{"compound": "PdAl6Ge2", "space_group": "P31m, no. 157", "system": "neutral V(Ge) defect, 27-atom supercell, referenced to the pure elements", "method": "optB88-vdW", "remark": "doubtful: it includes the strain energy of another functional's geometry", "formation energy E_f [eV]": 0.02}
{"compound": "Cd2ZnTe3", "space_group": "C2", "system": "(100) surface, 6.7 Å film", "method": "DFT (r2SCAN)", "calculated lowest direct bandgap [eV]": 1.995}
{"compound": "Ru3Pt2Ni", "space_group": "P3m1, no. 156", "system": "(11-20) facet, t_film = 4.1 Å", "method": "DFT-PBEsol", "surface energy per unit area [J/m2]": 2.88}
{"compound": "BaBe2N2", "space_group": "I4/mcm, no. 140", "system": "(101) facet, t_film = 9.3 Å", "method": "r2SCAN+rVV10", "remark": "doubtful: it includes the strain energy of another functional's geometry", "surface energy per unit area [J/m2]": 1.16}
{"compound": "InGa3N3As", "space_group": "Cm, no. 8", "system": "(010) facet, t_film = 5.2 Å", "method": "hybrid DFT (HSE06)", "CBM depth below vacuum [eV]": 4.36}
{"compound": "Hf2CrN3", "space_group": "I4/mmm", "method": "MS-B86bl", "remark": "doubtful: it includes the strain energy of another functional's geometry", "formation energy [eV per atom]": -1.26}
{"compound": "TiCuGa", "space_group": "P-62m, no. 189", "method": "DFT (r2SCAN)", "calculated density [g/cm^3]": 6.959, "mean nearest-neighbour (NN) spacing [angstrom]": 2.492, "cell length a [angstrom]": 6.307, "cell parameter along the c axis [angstrom]": 3.764, "mean nearest-neighbour (NN) distance of titanium for a coordination number of 15 [angstrom]": 2.926}
{"compound": "Au4LiPd2", "space_group": "Immm", "method": "DFT-PBEsol", "DOS near E_F (about ±0.4 eV) [states/eV per atom]": 0.361, "isotropic shear modulus μ (Hill approximation) [GPa]": 39.19, "VRH Young's modulus [GPa]": 108.2, "highest Γ-point phonon frequency of the simulation cell [cm^-1]": 341.2, "energy of mixing ΔE_mix (reference states: Au4Li3 and Au4Pd3, both in space group Immm) [meV per atom]": -14.14, "VRH Poisson's ratio": 0.381}
{"compound": "RuRhPt2Al4", "space_group": "P4mm, no. 99", "system": "(110) facet, t_film = 6.5 Å", "method": "DFT (r2SCAN)", "electron work function [eV]": 4.82}
{"compound": "Cd5Se2Te3", "space_group": "Cm, no. 8", "system": "P(Se) defect, sublattice concentration 1/6", "method": "SevenNet-l3i5 (machine-learned potential)", "substitution energy [eV]": 1.28}
{"compound": "Cd8S7Se", "space_group": "Pmm2", "system": "neutral Cd vacancy (site 5 of 6), 32-atom cell", "method": "hybrid DFT (HSE06)", "remark": "doubtful: the run may have ended in a false, metastable or unconverged electronic or spin state", "calculated maximum bandgap in the neighbourhood of the Fermi energy [eV]": 1.841, "calculated HOMO-LUMO energy gap ΔE_HL [eV]": 0.000}
{"compound": "Hf2ZnAl3", "space_group": "R-3m, no. 166", "method": "DFT (LDA)", "DOS near E_F (about ±0.4 eV) [states/eV per atom]": 0.451}
{"compound": "Mg3ZnO4", "space_group": "Cm, no. 8", "system": "Au(Mg) defect (site 1 of 3), sublattice concentration 1/12", "method": "r2SCAN+D3(BJ)", "total magnetization of the cell [Bohr magnetons]": 1, "maximum local spin moment [Bohr magnetons]": 0.374}
{"compound": "elpasolite Cs2NaFeCl6", "system": "(110) facet, t_film = 14.5 Å", "method": "r2SCAN+rVV10", "maximum local spin moment [Bohr magnetons]": 4.067}
{"compound": "Mg8Si3GeO16", "space_group": "Pm, no. 6", "method": "OFR2", "hole conductivity effective mass (directional harmonic mean) [m₀]": 2.187}
{"compound": "Ba2MgCu3As4", "space_group": "P-4m2, no. 115", "system": "neutral V(As) defect (site 2 of 3), supercell size: 30 atoms", "method": "DFT (r2SCAN)", "DOS near E_F (about ±0.4 eV) [states/eV per atom]": 0.193}